Co₆GeSi(112̄0) (#187) was studied in r2SCAN, where its surface energy per unit area equals 1.8 J/m^2.
Within r2SCAN, m-Ni₄B₃(001) (non-spin-polarized) is found to have a surface energy per unit area of 2.1 J/m^2.
Within r2SCAN, the (120) surface of TlAgMgCdSe4 (P2221) is found to have a surface energy per unit area of 0.4 J/m^2.
Cu₃Ga₉O₁₆(201̄) (#2) was studied in r2SCAN+U+rVV10 (remark: perhaps lowered by a distortion), where its surface energy per unit area equals 1.5 J/m^2.
The (101) surface of PtSi2 (Cmce) was studied in r2SCAN, where its surface energy per unit area equals 0.8 J/m^2.
Zn₆PtO₈(110) (#225) was studied in r2SCAN, where its surface energy per unit area equals 1.2 J/m^2.
Within r2SCAN, MnFe₃N₄(120) (#26) is found to have a surface energy per unit area of 1.4 J/m^2.
The (100) surface of Hf6AgHg (Pm-3) was studied in r2SCAN+rVV10, where its surface energy per unit area equals 2.2 J/m^2.
The (11-1) surface of PbLa7GaAl7O24 (P1) was studied in r2SCAN, where its surface energy per unit area equals 1.4 J/m^2.
TaSn₂(001) (#70) was studied in PBEsol, where its surface energy per unit area equals 1.2 J/m^2.
Within r2SCAN, Ca₈AuTa₁₅O₄₈(010) (#1) is found to have a surface energy per unit area of 1.3 J/m^2.
Within r2SCAN, V₆TcRu(110) (#139) is found to have a surface energy per unit area of 3.4 J/m^2.
Within PBEsol, LuIr₂B₂(105) (#139) is found to have a surface energy per unit area of 2.2 J/m^2.
In₃AlAs₄(100) (#215) was studied in r2SCAN, where its surface energy per unit area equals 0.8 J/m^2.
Within r2SCAN, MoZn₁₂(310) (#204) is found to have a surface energy per unit area of 0.9 J/m^2.
LiC₃₂O₄N₂H₃₃(011̄) (#1) was studied in r2SCAN+D4, where its surface energy per unit area equals 0.1 J/m^2.
Pb₂Sc₇N₆(0001) (#194) was studied in r2SCAN+rVV10, where its surface energy per unit area equals 0.4 J/m^2.
Na₂CdTe₂(010) (#72) was studied in r2SCAN+rVV10, where its surface energy per unit area equals 0.3 J/m^2.
Within r2SCAN+rVV10, the (100) surface of OsW17S36 (Amm2) is found to have a surface energy per unit area of 0.2 J/m^2.
BaSr₃Ti₂Ge₂O₁₂(001) (#123) was studied in r2SCAN, where its surface energy per unit area equals 1.1 J/m^2.
Within r2SCAN, the (10-11) surface of HfTiN2 (P63/mmc) is found to have a surface energy per unit area of 2.2 J/m^2.
The (001) surface of Ge2NF (I-42d) was studied in r2SCAN, where its surface energy per unit area equals 0.0 J/m^2.
KAuTe(112̄2) (#194) was studied in r2SCAN, where its surface energy per unit area equals 0.3 J/m^2.
Ba₂InPaO₆(101̄4) (#148) was studied in r2SCAN, where its surface energy per unit area equals 1.1 J/m^2.
Mg₆Hf₉N₁₆(001) (#12) was studied in r2SCAN, where its surface energy per unit area equals 1.4 J/m^2.
Pd₃Cu₂₁Ag₂Au₁₀(001) (#12) was studied in r2SCAN, where its surface energy per unit area equals 0.8 J/m^2.
La₂CuNbO₆(101̄) (#14) was studied in r2SCAN, where its surface energy per unit area equals 0.8 J/m^2.
Within r2SCAN, LiSr₇Ir₁₆O₄₈(101̄1) (#157) (remark: may be polar) is found to have a surface energy per unit area of 0.8 J/m^2.
K₃BiS₃(100) (#198) was studied in r2SCAN, where its surface energy per unit area equals 0.3 J/m^2.
Within r2SCAN, Sr₃LuScO₆(131) (#5) is found to have a surface energy per unit area of 0.6 J/m^2.
Within r2SCAN, Sc₅As₂S(100) (#62) is found to have a surface energy per unit area of 1.2 J/m^2.
Within r2SCAN, La₅CSb₃(101̄1) (#193) is found to have a surface energy per unit area of 0.9 J/m^2.